{"compound": "SrZr4As6O24", "space_group": "#148", "method": "r²SCAN", "peak center of the strongest Raman line [cm^-1]": 847, "percent area of the most intense Raman band": 18, "scattering efficiency of the strongest Raman-active phonon [×10⁻⁹ per cm per sr]": 100, "summed Raman efficiency ΣS_i (all peaks) [×10⁻⁹ per cm per sr]": 580, "average high-frequency dielectric constant ε_∞": 3.05}
{"compound": "P2Se2O9", "space_group": "#9", "method": "r²SCAN", "peak center of the strongest Raman line [cm^-1]": 77, "percent area of the most intense Raman band": 8, "scattering efficiency of the strongest Raman-active phonon [×10⁻⁹ per cm per sr]": 170, "summed Raman efficiency ΣS_i (all peaks) [×10⁻⁹ per cm per sr]": 2100, "average high-frequency dielectric constant ε_∞": 3.97}
{"compound": "dysprosium gallium oxide (Dy3GaO6)", "space_group": "#36", "method": "r²SCAN", "peak center of the strongest Raman line [cm^-1]": 649, "percent area of the most intense Raman band": 16, "scattering efficiency of the strongest Raman-active phonon [×10⁻⁹ per cm per sr]": 43, "summed Raman efficiency ΣS_i (all peaks) [×10⁻⁹ per cm per sr]": 270, "average high-frequency dielectric constant ε_∞": 3.88}
{"compound": "Sn2OF2", "space_group": "C2/m", "method": "r²SCAN+rVV10 and r²SCAN", "peak center of the strongest Raman line [cm^-1]": 208, "percent area of the most intense Raman band": 22, "scattering efficiency of the strongest Raman-active phonon [×10⁻⁹ per cm per sr]": 490, "summed Raman efficiency ΣS_i (all peaks) [×10⁻⁹ per cm per sr]": 2200, "average high-frequency dielectric constant ε_∞": 4.52}
{"compound": "SrBa2TeO6", "space_group": "#148", "method": "r²SCAN", "peak center of the strongest Raman line [cm^-1]": 727, "percent area of the most intense Raman band": 45, "scattering efficiency of the strongest Raman-active phonon [×10⁻⁹ per cm per sr]": 140, "summed Raman efficiency ΣS_i (all peaks) [×10⁻⁹ per cm per sr]": 320, "average high-frequency dielectric constant ε_∞": 3.63}
{"compound": "lanthanum magnesium oxide (La2MgO4)", "space_group": "#139", "method": "r²SCAN", "peak center of the strongest Raman line [cm^-1]": 435, "percent area of the most intense Raman band": 53, "scattering efficiency of the strongest Raman-active phonon [×10⁻⁹ per cm per sr]": 170, "summed Raman efficiency ΣS_i (all peaks) [×10⁻⁹ per cm per sr]": 320, "average high-frequency dielectric constant ε_∞": 4.52}
{"compound": "TaNbO5", "space_group": "Cc", "method": "r²SCAN", "peak center of the strongest Raman line [cm^-1]": 478, "percent area of the most intense Raman band": 14, "scattering efficiency of the strongest Raman-active phonon [×10⁻⁹ per cm per sr]": 330, "summed Raman efficiency ΣS_i (all peaks) [×10⁻⁹ per cm per sr]": 2400, "average high-frequency dielectric constant ε_∞": 5.09}
{"compound": "3R-copper gallium oxide", "method": "r²SCAN", "peak center of the strongest Raman line [cm^-1]": 371, "percent area of the most intense Raman band": 95, "scattering efficiency of the strongest Raman-active phonon [×10⁻⁹ per cm per sr]": 19, "summed Raman efficiency ΣS_i (all peaks) [×10⁻⁹ per cm per sr]": 20, "average high-frequency dielectric constant ε_∞": 5.47}